* amorphous form of InGaZnO₄, Ga atom (bonded to 5 O; 3.89 Å from the defect) at an O vacancy holding one H (charge -1; as H on metal; the missing O was bonded to 2 In and 1 Ga; nearest metals In at 1.9 Å, In at 2.5 Å, Ga at 3.1 Å, Ga at 3.7 Å and Ga at 3.8 Å): r²SCAN (remark: not checked against measurements; a learned potential made the glass; it may ionize in a larger cell; metals trap two of the electrons, and in HSE06 such forms are almost never as stable as charge +1; without the cell's charged background, about 0.2 eV higher per unit of positive charge; with the core hole its sign may differ) initial-state Ga 1s binding-energy shift (relative to its element's mean in the defect-free film) 0.03 eV, initial-state Ga 1s binding-energy shift (relative to the same atom without the defect) -0.02 eV
* AlH(N(CH₃)₃)* → Al(N(CH₃)₃)* + H* on Cu(111): harmonic transition-state theory on optB88-vdW//rev-vdW-DF2 (remark: the same calculation in rev-vdW-DF2 missed its lab check on barriers) log10 of the forward rate constant in s⁻¹ (200 °C) 9.0, log10 of the forward rate constant in s⁻¹ (300 °C) 9.7, log10 of the forward rate constant in s⁻¹ (400 °C) 10.1, log10 of the backward rate constant in s⁻¹ (300 °C, per site at unit coverages) 11.6